Calculated properties

Compound; Space group; Case; Functional; Result
Ba4In2O; I41/amd; -; r2SCAN+rVV10; bulk modulus B0 34 GPa
BiCuTe2; Pnma; -; r2SCAN meta-GGA; net magnetization 0.00 μ_B/atom
NiAs-type MgTe; P63/mmc; (11-20) surface; r2SCAN+rVV10; surface energy σ 0.58 J m⁻²
zirconium trisulfide; P21/m; -; derived from HSE06, and from the study of doping limits (r2SCAN+rVV10, against HSE06's band edges); Fermi energy range ΔEF between the two doping limits 3.07 eV
Hf2Mo2C3; R-3m; -; r2SCAN meta-GGA; "rigidity modulus 137 GPa; elastic modulus (E) 350 GPa"
Ta3TeI3Br4; P3m1; -; r2SCAN meta-GGA; r2SCAN electronic dielectric constant 7.03
Hg3BeS4; I-42m; -; r2SCAN+rVV10; net magnetization 0.00 μ_B/atom
FeCo5Al4; P4/mmm; (1 1 0) slab; the study of adsorption in BEEF-vdW (on RPBE's structures); "BEEF-vdW ensemble spread of the H* binding energy 0.09 eV; Bayesian error estimate for the CH3 adsorption energy (BEEF-vdW) 0.15 eV; Bayesian error estimate (BEEF-vdW) for the difference in hydrogen and CH3 adsorption energies 0.08 eV"